Calculated properties

| Compound | System | Theory | Remark | Result |
|---|---|---|---|---|
| N-substituted SiGe (F-43m, Si-site dopant fraction 6.25%, dopant concentration 1.5×10²¹ cm⁻³) | ordered alloy, periodic array of neutral dopants, at the undoped r2SCAN lattice, site symmetry -43m | DFT-r2SCAN | not checked against measurements | mean N nearest-neighbour bond length 2.139 Å; displacement of the N atom from its ideal lattice site 0.00 Å; mean NN distance d<sub>NN</sub> of the replaced atom (undoped host) 2.402 Å |
| N-doped Si (Fd-3m, 3.9×10²⁰ cm⁻³, 0.781 at.% substitutional N) | periodic array of neutral dopants, at the undoped r2SCAN lattice, site symmetry 3m | DFT-r2SCAN | not checked against measurements; another form is close in energy, and other methods may prefer it | mean N nearest-neighbour bond length 2.172 Å; minimum nearest-neighbor bond length d<sub>min</sub> of N 1.853 Å; longest bond length around N 3.128 Å; displacement of the N atom from its ideal lattice site 0.56 Å; total magnetic moment per dopant 1 μB; mean NN distance d<sub>NN</sub> of the replaced atom (undoped host) 2.357 Å |
| diamond:N (Fd-3m host, 1.56% N occupancy of the C sites, 2.8×10²¹ dopants per cm³) | periodic array of neutral dopants, at the undoped r2SCAN lattice, site symmetry 3m | DFT-r2SCAN | not checked against measurements | mean N nearest-neighbour bond length 1.610 Å; minimum nearest-neighbor bond length d<sub>min</sub> of N 1.472 Å; longest bond length around N 2.024 Å; displacement of the N atom from its ideal lattice site 0.23 Å; total magnetic moment per dopant 1 μB; mean NN distance d<sub>NN</sub> of the replaced atom (undoped host) 1.541 Å |
| 2H-phase WS<sub>2</sub> (P63/mmc) with 6.25% substitution of N for S (dopant density 2.3×10²¹ cm⁻³) | bulk layered crystal, periodic array of neutral dopants, at the undoped r2SCAN+rVV10 lattice, site symmetry 3m | r²SCAN+rVV10 | not checked against measurements | mean N nearest-neighbour bond length 2.009 Å; displacement of the N atom from its ideal lattice site 0.52 Å; mean NN distance d<sub>NN</sub> of the replaced atom (undoped host) 2.409 Å |
| N-doped SiGe (F-43m, 2.2×10²⁰ cm⁻³, 0.926% of Si sites substituted) | ordered alloy, periodic array of neutral dopants, at the undoped r2SCAN lattice, site symmetry -43m | DFT-r2SCAN | not checked against measurements | mean N nearest-neighbour bond length 2.131 Å; displacement of the N atom from its ideal lattice site 0.00 Å; total magnetic moment per dopant 0.57 μB; mean NN distance d<sub>NN</sub> of the replaced atom (undoped host) 2.402 Å |
| N-doped Ge (Fd-3m, 6.8×10²⁰ cm⁻³, 1.56 at.% substitutional N) | periodic array of neutral dopants, at the undoped r2SCAN lattice, site symmetry -43m | DFT-r2SCAN | not checked against measurements | mean N nearest-neighbour bond length 2.147 Å; displacement of the N atom from its ideal lattice site 0.00 Å; mean NN distance d<sub>NN</sub> of the replaced atom (undoped host) 2.458 Å |
| N-doped 2H-WS<sub>2</sub> (P63/mmc) with 1.56% of S sites substituted (5.7×10²⁰ cm⁻³) | bulk layered crystal, periodic array of neutral dopants, at the undoped r2SCAN+rVV10 lattice, site symmetry 3m | r²SCAN+rVV10 | not checked against measurements | mean N nearest-neighbour bond length 2.020 Å; displacement of the N atom from its ideal lattice site 0.56 Å; mean NN distance d<sub>NN</sub> of the replaced atom (undoped host) 2.409 Å |